We ran r²SCAN with semicore states on an In atom (bonded to 6 O at 2.17 to 2.29 Å) in amorphous indium zinc oxide with an atomic In:Zn ratio of 2:1 (defect-free, melt-quenched sample 3) (remark: such values missed their lab check, which had only other elements; a learned potential made the glass) and found that its ¹¹⁵In NQCC (C_Q) is 157 MHz. When an In atom (bonded to 6 O; 3.37 Å from the defect) at an O vacancy (charge 0; the missing O was bonded to 2 In and 1 Ga; nearest metals Ga at 1.6 Å, In at 2.0 Å, In at 2.6 Å, In at 3.1 Å and In at 3.4 Å) in amorphous indium gallium oxide with an atomic In:Ga ratio of 2:1 is calculated with HSE06 on r²SCAN geometries (remark: such values missed their lab check, which had only other elements; a learned potential made the glass), the ¹¹⁵In NQCC (C_Q) is -194 MHz. We ran LAK on r²SCAN geometries on an In atom (bonded to 6 O at 2.04 to 2.35 Å) (the higher in coupling of 2 such) in amorphous In-Ga-Zn-O (In:Ga:Zn = 3:2:1) (defect-free, melt-quenched sample 5) (remark: such values missed their lab check, which had only other elements; a learned potential made the glass) and found that its ¹¹⁵In NQCC (C_Q) is 281 MHz. When an In atom (bonded to 6 O at 2.14 to 2.29 Å) in amorphous In-Zn oxide (In:Zn = 5:1) (defect-free, quenched sample 7) is calculated with r²SCAN with semicore states (remark: such values missed their lab check, which had only other elements; a learned potential made the glass), the ¹¹⁵In NQCC (C_Q) is 175 MHz.